Calculated properties

We ran PET-MAD-S 1.6 (machine-learned potential) on Nb2TiC3 [P-3m1] and found that its second-order elastic constant C44 is 193.6 GPa.
When the strontium vanadium rhenium oxide Sr₂VReO₆ [Fm3̄m, No. 225] is calculated with PBEsol, the second-order elastic constant C44 is 85.00 GPa and the largest atomic spin magnetic moment is 0.324 Bohr magnetons.
When InB₅P₂Sb₄ [P3m1, No. 156] is calculated with MACE-MPA-0 (machine-learned potential), the second-order elastic constant C44 is 35.52 GPa, the Poisson's ratio (Voigt–Reuss–Hill average) is 0.330, the calculated Vickers hardness (empirical relation) is 6.351 GPa, the longitudinal wave velocity of the polycrystalline aggregate is 5.578 km s⁻¹, the transverse acoustic velocity v_T in polycrystalline form is 2.807 km s⁻¹ and the Debye characteristic temperature from elastic data is 353.6 K.
We ran EAM (force field) on Ti2Al3 [R-3m] and found that its second-order elastic constant C44 is 13.53 GPa, its Poisson's ratio (Voigt–Reuss–Hill average) is 0.346, its longitudinal wave velocity of the polycrystalline aggregate is 4.966 km s⁻¹, its transverse acoustic velocity v_T in polycrystalline form is 2.410 km s⁻¹ and its Debye characteristic temperature from elastic data is 311.2 K.